Simulation summary

Calculations on the reaction [C2H5O]* + HfCp(NMe2)3 → NMe2* + [C2H5O]Hf(C5H5)(NMe2)2 (HfCp(NMe2)3 = (cyclopentadienyl)tris(dimethylamido)hafnium) at a full inhibitor layer of ethanol (bound by EtOH → C2H5O* + ½ H2; 4.7 per nm²), less one molecule per cell, on bare Cu(111) (1.48 nm² cell) with optB88-vdW//r2SCAN+rVV10 (remark: not checked against measurements; from a constrained structure, not a true saddle) yield an energy of the transition state with respect to the separated reactants of -0.36 eV and an activation energy E_a referenced to the adsorbed state of 0.68 eV.
With rev-vdW-DF2//r2SCAN+rVV10, we obtain for the reaction [C6H6N]* + Hf(NMe2)4 → NMe2* + [C6H6N]Hf(NMe2)3 (Hf(NMe2)4 = tetrakis(dimethylamido)hafnium) at a full inhibitor layer of aniline (bound by aniline → C6H6N* + ½ H2; 4.3 per nm²) on bare NiAl(110) (0.92 nm² cell) (remark: not checked against measurements; an inhibitor lifts off the surface, over an unknown barrier; from a constrained structure, not a true saddle; its electronic state is in doubt) an energy of the transition state with respect to the separated reactants of 3.97 eV and an activation energy E_a referenced to the adsorbed state of 4.65 eV.
Calculations on the reaction O-H* + HfCp(NMe2)3 → O-Hf(C5H5)(NMe2)2* + HNMe2 (HfCp(NMe2)3 = (cyclopentadienyl)tris(dimethylamido)hafnium) at a full inhibitor layer of trichloro(propyl)silane (bound by Si(nPr)Cl3 + H* → SiC3H7Cl2* + HCl; 2.5 per nm²) on non-crystalline HfO2 with 6.7 surface OH groups per square nanometer (lateral cell area: 1.19 nm²) with HSE06-D3(BJ)//r2SCAN+rVV10 (remark: not checked against measurements; a higher saddle may lie on the way; a spectator ligand has slipped on or left its metal; an unconfirmed saddle; one patch of a glass that a learned potential made) yield an energy of the transition state with respect to the separated reactants of 2.05 eV, an activation energy E_a referenced to the adsorbed state of 2.95 eV and a change in transition-state energy due to the inhibitor (inhibited − uninhibited, most favorable site on each) of 3.80 eV.
Calculations on the reaction O-H* + MoO2Cl2 → O-MoOCl2(OH)* at a full inhibitor layer of ethanol (bound by EtOH + OH* → C2H5O* + H2O; 4.7 per nm²), less one molecule per cell, on amorphous Ta2O5 with 4.7 OH per nm² (1.27 nm² cell) with optB88-vdW//r2SCAN+rVV10 (remark: not checked against measurements; one patch of a glass that a learned potential made; the slab has a lower form) yield an energy of the transition state with respect to the separated reactants of -0.54 eV, an activation energy E_a referenced to the adsorbed state of 0.62 eV, a change in transition-state energy due to the inhibitor (inhibited − uninhibited, most favorable site on each) of 1.00 eV and a reaction energy to the adsorbed products, relative to the separated reactants of -0.73 eV.
With rev-vdW-DF2//r2SCAN+rVV10, we obtain for the reaction O-[C5H13O2Si]* + Ru(EtCp)(dmpd) → O-Ru(EtCp)* + [C5H13O2Si]dmpd (Ru(EtCp)(dmpd) = (2,4-dimethylpentadienyl)(ethylcyclopentadienyl)ruthenium) at a full inhibitor layer of trimethoxy(propyl)silane (bound by Si(nPr)(OMe)3 + H* → SiC5H13O2* + CH4O; 2.8 per nm²), less one molecule per cell, on non-crystalline SiO2 with 4.1 surface OH groups per square nanometer (lateral cell area: 1.45 nm²) (remark: not checked against measurements; a higher saddle may lie on the way; from a constrained structure, not a true saddle; one patch of a glass that a learned potential made; the slab has a lower form) an energy of the transition state with respect to the separated reactants of 2.14 eV and an activation energy E_a referenced to the adsorbed state of 2.96 eV.
Calculations on the reaction MoCl5 → MoCl4* + Cl* at a full inhibitor layer of bis(dimethylamino)dimethylsilane (bound by SiMe2(NMe2)2 + 2 H* → SiC4H13N* + C2H7N; 2.0 per nm²) on amorphous WO3 with 4.1 OH per nm² (a model of tungsten's native oxide) (1.46 nm² cell) with HSE06-D3(BJ)//r2SCAN+rVV10 (remark: not checked against measurements; from a constrained structure, not a true saddle; one patch of a glass that a learned potential made; other bonds change too; the reference layer relaxed to a lower form) yield an energy of the transition state with respect to the separated reactants of -0.41 eV and a change in transition-state energy due to the inhibitor (inhibited − uninhibited, most favorable site on each) of 0.53 eV.
With optB88-vdW//r2SCAN+rVV10, we obtain for the reaction [C2H5O]* + Ru(PhEt)(Et-chd) → [C2H5O]Ru(PhEt)* + Et-chd (Ru(PhEt)(Et-chd) = (1-ethyl-1,4-cyclohexadiene)(ethylbenzene)ruthenium) at a full inhibitor layer of ethanol (bound by EtOH → C2H5O* + ½ H2; 6.7 per nm²), less one molecule per cell, on clean TiN(100) surface (lateral cell area: 1.78 nm²) (remark: not checked against measurements; from a constrained structure, not a true saddle) an energy of the transition state with respect to the separated reactants of 3.14 eV.
With HSE06-D3(BJ)//r2SCAN+rVV10, we obtain for the reaction N-H* + MoO2Cl2 → N-MoO2Cl* + HCl at a full inhibitor layer of pinacolborane (bound by HBpin + H* → BC6H12O2* + H2; 1.7 per nm²) on amorphous Si3N4 with 4.3 NH2 and 4.3 NH per nm² (1.16 nm² cell) (remark: not checked against measurements; an unconfirmed saddle; its edge-sharing tetrahedra may be unusually reactive; one patch of a glass that a learned potential made; the slab has a lower form) an energy of the transition state with respect to the separated reactants of 0.31 eV and an activation energy E_a referenced to the adsorbed state of 1.39 eV.
With optB88-vdW//r2SCAN+rVV10, we obtain for the reaction Ru(tmm)(CO)3 → Ru(tmm)(CO)2* + CO* (Ru(tmm)(CO)3 = tricarbonyl(trimethylenemethane)ruthenium) at a full inhibitor layer of 1,3-dimethylimidazol-2-ylidene (bound by IMe → C5H7N2* + ½ H2; 3.8 per nm²) on bare Ru(0001) (1.57 nm² cell) (remark: not checked against measurements; from a constrained structure, not a true saddle) an energy of the transition state with respect to the separated reactants of 3.77 eV, an activation energy E_a referenced to the adsorbed state of 4.41 eV and a change in transition-state energy due to the inhibitor (inhibited − uninhibited, most favorable site on each) of 6.91 eV.
With r2SCAN+rVV10, we obtain for the reaction [C4H12NSi]* + Ru(tmm)(CO)3 → [C4H12NSi]Ru(tmm)(CO)2* + CO (Ru(tmm)(CO)3 = tricarbonyl(trimethylenemethane)ruthenium) at a full inhibitor layer of bis(dimethylamino)dimethylsilane (bound by SiMe2(NMe2)2 + H* → SiC4H12N* + C2H7N; 1.8 per nm²), less one molecule per cell, on non-crystalline Al2O3 with 7.2 surface OH groups per square nanometer (lateral cell area: 1.11 nm²) (remark: not checked against measurements; an unconfirmed saddle; one patch of a glass that a learned potential made; the slab has a lower form) an energy of the transition state with respect to the separated reactants of 1.26 eV and an activation energy E_a referenced to the adsorbed state of 2.07 eV.
With rev-vdW-DF2//r2SCAN+rVV10, we obtain for the reaction Ru(tmm)(CO)3 → Ru(tmm)(CO)2* + CO* (Ru(tmm)(CO)3 = tricarbonyl(trimethylenemethane)ruthenium) at a full inhibitor layer of pyridine (bound by pyridine → C5H4N* + H*; 3.8 per nm²), less one molecule per cell, on bare C54 TiSi2(001) surface (lateral cell area: 1.57 nm²) (remark: not checked against measurements; the slab has a lower form; the top may be a constrained point on the way into the layer) an energy of the transition state with respect to the separated reactants of 1.69 eV and a change in transition-state energy due to the inhibitor (inhibited − uninhibited, most favorable site on each) of 3.95 eV.
With r2SCAN+rVV10, we obtain for the reaction Y-O + H2O → Y-OH + H-O of one molecule with one Y-O bond in vitreous Y2Si2O7 (mean of representative bonds, n = 3) (remark: barely checked against measurements; a learned potential made the glass; probably about 0.2 eV too low, to judge by coupled cluster on molecules; the search is unsure in glasses with a metal; many such bonds gave no path; at some sites the attacked bond doesn't fully break; at some sites the H passes by way of another atom) an E(TS) − E(free molecule) − E(empty glass) of 0.66 eV.
Calculations on the reaction O-H* + MoO2Cl2 → O-MoO2Cl* + HCl at a full inhibitor layer of bis(dimethylamino)dimethylsilane (bound by SiMe2(NMe2)2 + H* → SiC4H12N* + C2H7N; 2.3 per nm²) on hydroxylated m-ZrO2(-111) with 4.5 bridging OH/nm² (lateral cell area: 1.33 nm²) with rev-vdW-DF2//r2SCAN+rVV10 (remark: not checked against measurements; an unconfirmed saddle; the reference layer relaxed to a lower form) yield an energy of the transition state with respect to the separated reactants of 1.73 eV, an activation energy E_a referenced to the adsorbed state of 2.01 eV and a change in transition-state energy due to the inhibitor (inhibited − uninhibited, most favorable site on each) of 3.44 eV.
Calculations on the reaction [C4H7O]* + HfCl4 → Cl* + [C4H7O]HfCl3* at a full inhibitor layer of butanal (bound by butanal → C4H7O* + ½ H2; 6.1 per nm²), less one molecule per cell, on clean cobalt (0001) surface (lateral cell area: 1.47 nm²) with r2SCAN+rVV10 (remark: not checked against measurements; the reference layer relaxed to a lower form; the top may be a constrained point on the way into the layer) yield an energy of the transition state with respect to the separated reactants of 0.24 eV.
With optB88-vdW//r2SCAN+rVV10, we obtain for the reaction Mo(NtBu)2(NMe2)2 → Mo(NtBu)(NMe2)2* + NtBu* (Mo(NtBu)2(NMe2)2 = bis(tert-butylimido)bis(dimethylamido)molybdenum) at a full inhibitor layer of 3-hexyne (bound by hexyne → C6H9* + ½ H2; 3.4 per nm²) on clean tungsten (110) surface (lateral cell area: 1.48 nm²) (remark: not checked against measurements; from a constrained structure, not a true saddle; its electronic state is in doubt) an energy of the transition state with respect to the separated reactants of 6.42 eV, an activation energy E_a referenced to the adsorbed state of 7.50 eV and a change in transition-state energy due to the inhibitor (inhibited − uninhibited, most favorable site on each) of 10.92 eV.
Calculations on the reaction Si-O + H2O → Si-OH + H-O of one molecule with one Si-O bond in amorphous SiOCN with 11% H (modelled as Si40O40N18C10H14) (lowest found in a search over such bonds) with r2SCAN on r2SCAN+rVV10 geometries (remark: barely checked against measurements; the glass is a bond-switching model; probably about 0.2 eV too low, to judge by coupled cluster on molecules) yield an E(TS) − E(free molecule) − E(empty glass) of 0.43 eV.
Calculations on the reaction Si-N + HF → Si-F + H-N of one molecule with one Si-N bond in amorphous hydrogenated silicon carbonitride (a-SiCN:H) containing 21 at.% hydrogen (Si46N32C26H28 model) (single site selected for low E_TS, d(Si–N) = 1.77 Å, attacked Si bonded to 1 H + 3 N, leaving N to 3 Si, ∠Si–N–Si = 113° and 116° from this bond) with r2SCAN on r2SCAN+rVV10 geometries (remark: barely checked against measurements; the glass is a bond-switching model; this glass's gap and easiest reactions may be those of defects; probably about 0.2 eV too low, to judge by coupled cluster on molecules) yield an E(TS) − E(free molecule) − E(empty glass) of -0.10 eV and an E_a (from the molecule's lowest state next to the bond) of 0.26 eV.
Calculations on the reaction Mo(PhEt)2 → Mo(PhEt)* + PhEt* (Mo(PhEt)2 = bis(ethylbenzene)molybdenum) at a full inhibitor layer of butanal (bound by butanal → C4H7O* + ½ H2; 5.9 per nm²), less one molecule per cell, on clean molybdenum (110) surface (lateral cell area: 1.54 nm²) with optB88-vdW//r2SCAN+rVV10 (remark: not checked against measurements; a structure isn't fully relaxed; from a constrained structure, not a true saddle; the inhibitors move aside, over an unknown barrier) yield an energy of the transition state with respect to the separated reactants of 7.26 eV, an activation energy E_a referenced to the adsorbed state of 8.14 eV and a change in transition-state energy due to the inhibitor (inhibited − uninhibited, most favorable site on each) of 10.19 eV.
Calculations on the reaction WCl5 → WCl4* + Cl* (with one of the surface's O pulled off it and onto the W, so that the unit has no bond to the surface) on Cu native-oxide surrogate, Cu2O(100) with 5.6 bridging OH per square nanometer (lateral cell area: 1.43 nm²) with HSE06-D3(BJ)//r2SCAN+rVV10 (remark: r2SCAN+rVV10 missed its lab check on barriers; a lower path may exist) yield an energy of the transition state with respect to the separated reactants of -1.68 eV.
With PBE0-D3(BJ) on r2SCAN+rVV10 geometries, we obtain for the reaction Si-O + NH3 → Si-NH2 + H-O of one molecule with one Si-O bond in FSG (SiOF) with 7 at.% F (modeled as Si36F8O68) (for a single 1.61 Å bond selected for its low transition-state energy, attacked Si coordinated by 1 F and 3 O, leaving O by 2 Si, Si–O–Si angle 135°) (remark: barely checked against measurements; the glass is a bond-switching model; probably about 0.2 eV too low, to judge by coupled cluster on molecules) an E(TS) − E(free molecule) − E(empty glass) of 0.71 eV.
With r2SCAN+rVV10, we obtain for the reaction Si-CH3 + H2O → Si-OH + CH4 of one molecule with one Si-CH3 bond in organosilica glass (SiCOH) with Si:CH3 = 3:2 (model composition Si27C18O45H54) (lowest obtained in a survey of bonds of the same type) (remark: barely checked against measurements; the glass is a bond-switching model; probably about 0.2 eV too low, to judge by coupled cluster on molecules) an E(TS) − E(free molecule) − E(empty glass) of 1.52 eV.
Calculations on the reaction Si-C + H2 → Si-H + H-C of one molecule with one Si-C bond in amorphous organosilica (SiCOH) with a quarter of its siloxane linkages replaced by Si-CH2-Si (represented by Si32C16O48H32) (scissile bond of 1.86 Å chosen to give a low-energy transition structure, attacked Si center bearing 1 O and 3 C, departing C bearing 2 H and 2 Si, angled 99°, 107° and 132° from that bond) with PBE0-D3(BJ) on r2SCAN+rVV10 geometries (remark: barely checked against measurements; the glass is a bond-switching model; other bonds change too; probably about 0.2 eV too low, to judge by coupled cluster on molecules) yield an E(TS) − E(free molecule) − E(empty glass) of 2.67 eV and an E_a (from the molecule's lowest state next to the bond) of 2.68 eV.
With rev-vdW-DF2//r2SCAN+rVV10, we obtain for the reaction HfCl4 → HfCl4* (between the inhibitors) at a full inhibitor layer of (dimethylamino)trimethylsilane (bound by SiMe3(NMe2) + H* → SiC3H9* + C2H7N; 3.4 per nm²), less one molecule per cell, on amorphous InGaZnO4 with 6.9 OH per nm² (1.16 nm² cell) (remark: not checked against measurements; one patch of a glass that a learned potential made; the slab has a lower form; the top may be a constrained point on the way into the layer) an energy of the transition state with respect to the separated reactants of -0.05 eV and an activation energy E_a referenced to the adsorbed state of 0.39 eV.
With r2SCAN on r2SCAN+rVV10 geometries, we obtain for the reaction Si-N + HF → Si-F + H-N of one molecule with one Si-N bond in vitreous Si2N2O (local geometry of one bond selected for a low transition state: length 1.75 Å, Si–N–Si angles involving it 115° and 154°, 4 N nearest neighbours at the attacked Si, 3 Si at the leaving N) (remark: barely checked against measurements; a learned potential made the glass; probably about 0.2 eV too low, to judge by coupled cluster on molecules; the attacked bond doesn't fully break) an E(TS) − E(free molecule) − E(empty glass) of 0.14 eV and an E_a (from the molecule's lowest state next to the bond) of 0.38 eV.
With PBE0-D3(BJ) on r2SCAN+rVV10 geometries, we obtain for the reaction Si-C + HBr → Si-Br + H-C of one molecule with one Si-C bond in amorphous hydrogenated silicon carbonitride (a-SiCN:H) containing 39 at.% hydrogen (Si36N22C28H54 model) (at one 1.89 Å bond picked for a low transition state, with the attacked Si bonded to 1 H, 2 N and 1 C, and the leaving C to 1 H and 3 Si at angles of 99°, 112° and 124° to the bond) (remark: barely checked against measurements; the glass is a bond-switching model; probably about 0.2 eV too low, to judge by coupled cluster on molecules; the highest of 2 saddles) an E(TS) − E(free molecule) − E(empty glass) of 0.48 eV and an E_a (from the molecule's lowest state next to the bond) of 1.01 eV.
Calculations on the etch step (*Si)2SiCl2 + Cl(g) → (*Si)SiCl3 + *Si• (Cl• breaking the Si-Si back bond; once the site has reacted with 1 Cl2) on (2×1) Si(100) with Cl on every dimer atom, one each (lateral cell area of 1.18 nm²) with RPBE//r2SCAN+rVV10 (remark: r2SCAN+rVV10 missed its lab check on barriers; includes the strain of a crowded layer; semilocal DFT tends to lower or remove radicals' barriers; the path was followed in a higher electronic state; the saddle may be that of another motion; without the halogen atom's spin-orbit coupling) yield an E_TS − E_separated reactants of 0.13 eV.
Calculations on the reaction OH* + aniline → NHPh* + H2O on wurtzite CoO(0001) with 5.7 bridging OH per nm² (a model of cobalt's native oxide) (1.40 nm² cell) with HSE06-D3(BJ)//r2SCAN+rVV10 (remark: r2SCAN+rVV10 missed its lab check on barriers) yield an energy of the transition state with respect to the separated reactants of -0.84 eV.
Calculations on the reaction [C6H6N]* + MoO2Cl2 → Cl* + [C6H6N]MoO2Cl at a full inhibitor layer of aniline (bound by aniline + OH* → C6H6N* + H2O; 2.7 per nm²), less one molecule per cell, on non-crystalline TiO2 with 4.1 surface OH groups per square nanometer (lateral cell area: 1.46 nm²) with HSE06-D3(BJ)//r2SCAN+rVV10 (remark: not checked against measurements; a higher saddle may lie on the way; an unconfirmed saddle; one patch of a glass that a learned potential made) yield an energy of the transition state with respect to the separated reactants of -1.01 eV and an activation energy E_a referenced to the adsorbed state of 0.55 eV.
With r2SCAN on r2SCAN+rVV10 geometries, we obtain for the reaction P=O + H2O → P(OH)-OH of one molecule with one P=O bond in phosphorus-doped oxide (PSG) with 1 P per 8 Si (Si32P4O74 cell) (at one 1.45 Å bond picked for a low transition state and for a low product, with the attacked P bonded to 4 O, and the double bond's O to 1 P) (remark: barely checked against measurements; the glass is a bond-switching model; probably about 0.2 eV too low, to judge by coupled cluster on molecules) an E(TS) − E(free molecule) − E(empty glass) of 1.02 eV and an E_a (from the molecule's lowest state next to the bond) of 1.19 eV.
With PBE0-D3(BJ) on r2SCAN+rVV10 geometries, we obtain for the reaction Si-O + H2O → Si-OH + H-O of one molecule with one Si-O bond in OSG network (SiCOH) of composition Si30C10O55H30 with a third as many CH3 groups as silicon atoms (one bond chosen as representative, 1.6 Å long, coordination 4 O at the attacked Si and 2 Si at the leaving O, angle at that O 145°) (remark: barely checked against measurements; the glass is a bond-switching model; probably about 0.2 eV too low, to judge by coupled cluster on molecules) an E(TS) − E(free molecule) − E(empty glass) of 1.32 eV and an E_a (from the molecule's lowest state next to the bond) of 1.60 eV.